formula, space group, system, functional, remark, result
Hf3MnN, Cmcm, -, PET-OMat-S (machine-learned potential), -, formation energy -0.84 eV/atom
Cs₂TeCl₄Br₂, I4/mmm, "neutral V_Cs center, supercell size: 36 atoms", DD-PBE0, "doubtful: the cell, or its vacuum, may be too small for this result", theoretical widest gap near the Fermi level 2.920 eV
Ag₂GaBO₄, I-4, -, PBEsol, -, mean electron effective mass 0.27 m_e
ordered Cd₀.₂₅Zn₀.₂₅Hg₀.₅Se₀.₇₅Te₀.₂₅, Cm, -, PBEsol, -, mean distance from Hg to its 4 nearest neighbours 2.699 Å; mean distance from Zn to its 4 nearest neighbours 2.508 Å
UCuPO, P4/nmm, -, PBEsol+SOC, -, net magnetic moment 0.38 μB/atom
ZnCrAlS₄, Imma, "Pb_Al center, 1 out of 4", MACE-MPA-0 (machine-learned potential), -, substitution energy 3.05 eV
Ti₂SnN, P6₃/mmc, "(11-20) surface, 6.3 Å slab", PBEsol, -, density of states within about 0.2 eV of the Fermi level 0.531 states/eV per atom
L10 FeNi, -, "(110) surface, 7.0 Å slab", WC, -, work function 4.29 eV
6H-ZnS, -, "Ti_Zn center (site 1 of 3), 1 out of 18", revPBE0, -, theoretical gap between filled and empty levels 2.445 eV; net spin moment of the cell 2 μB; largest spin moment on one atom 1.582 μB
Bi₂PoSe₂, R3m, "freestanding sheet, 1 ML", vdW-DF-C09, -, cleavage energy 0.54 J/m2
V₂Pd₂C, R-3m, "neutral Bᵢ center, relative to the pure elements, supercell of 35 atoms", PET-OMAD-S (machine-learned potential), -, formation energy -0.10 eV
MnFe₃Co₄Ni₈, Pmm2, "Cu_Ni center (site 1 of 8), with 12.5% copper", HSE06, -, density of states within about 0.4 eV of the Fermi level 0.278 states/eV per atom; spin polarisation near the Fermi level -32.89 %; net spin moment of the cell 26.6 μB; largest spin moment on one atom 4.018 μB
Sc₃NiAl₃Si₂, -, "thin film exposing the (10-10) face, thickness ≈ 11 Å, indices referred to the ordered cell, Y substituted for the outermost Sc", LDA, -, density of states within about 0.2 eV of the Fermi level 0.331 states/eV per atom
WPtNi₂, I-4m2, "(100) surface, 3.6 Å slab", vdW-DF-C09, doubtful: it includes the strain energy of another functional's geometry, surface energy 3.27 J/m2
NbSe₂, P6₃/mmc, "P_Se center (site 2 of 2), 1 out of 32", rVV10, -, substitution energy 1.17 eV
TiTaMoIr, F-43m, "(110) surface, 4.4 Å slab", PBEsol, -, theoretical band gap 0.00 eV